First-principles data

* monoclinic Mn3CrAl2B4 (Cm): PBEsol density 5.851 g/cm³, mean distance to the nearest neighbour 1.991 Å, lattice constant a 5.745 Å, lattice constant b 5.689 Å, lattice constant c 5.639 Å, β of the conventional cell 104.7 °
* tetragonal In2GaAl2As5 (I-4m2): r2SCAN density 4.842 g/cm³, mean distance to the nearest neighbour 2.503 Å, lattice constant a 4.129 Å, lattice constant c 29.29 Å, mean distance from the As site to its 4 nearest neighbours 2.533 Å